DFT results

Q: What does PBEsol give for Ti$_{4}$AlC$_{2}$Se [P$\bar{6}$m2, no. 187] (in the Ti$_{4}$GaC$_{2}$Se lattice)?
A: The bulk resistivity at room temperature is 15.9 uOhm cm.

Task: estimate the PBEsol result for Sc$_{4}$SnC$_{2}$Sb [P$\bar{6}$m2, no. 187].
Answer: bulk resistivity at room temperature 28.9 uOhm cm